Simulation summary

CdZnSe2 (space group P-4m2) | PBEsol (remark: doubtful) | static relative permittivity 11.8
Ca2AlTaO6 (space group Fm-3m) | r2SCAN | static relative permittivity 111.5; vs lab value: Ca(Al0.5Ta0.5)O3 (alloy, perovskite, P21/c): static permittivity = 20 (ceramic, microwave frequency)
LiAg3I4 (space group I-42m), +2% biaxial strain in the (001) plane | r2SCAN | static relative permittivity 6.1
Zn4SSe2Te (space group P-4m2) | PBEsol (remark: doubtful) | static relative permittivity 10.6
NiAs-type MgTe (space group P63/mmc), +1.5% biaxial strain in the (0001) plane, other dimensions held | AM05 | static relative permittivity 20.8; vs lab value: unstrained MgTe (β, wurtzite, P63mc): static permittivity = 6.1
zinc(II) selenide (space group I4/m) | r2SCAN | static relative permittivity 8.4; vs lab value: ZnSe (zincblende, F-43m): static permittivity = 9.2
CdAg2TiS4 (space group I-4) | r2SCAN+D3(BJ)-ATM | static relative permittivity 11.0
ZnCN2 (space group I-42d), -1.5% uniaxial strain along [110] | PBEsol | static relative permittivity 6.9
AlGa3Te6 (space group P1) | r2SCAN (remark: doubtful) | static relative permittivity 11.4
RbNaZnS2 (space group C2/c), +3.6% shear strain between [010] and [100] | PBEsol | static relative permittivity 10.4
AgAlSiS4 (space group I-4), +1% biaxial strain in the (001) plane | r2SCAN | static relative permittivity 7.4
Rb2PtSe2 (space group Immm), +2.4% biaxial strain in the (100) plane | r2SCAN | static relative permittivity 9.2
AgScS2 (space group P3m1) | LDA | static relative permittivity 18.4
AuBiF4 (space group I41/amd) | r2SCAN+D4 | static relative permittivity 39.2
Al4P2AsSb (space group P-4m2) | PBEsol (remark: doubtful) | static relative permittivity 11.7
Cs3Ag3Sb2 (space group R-3m) | PBEsol | static relative permittivity 13.7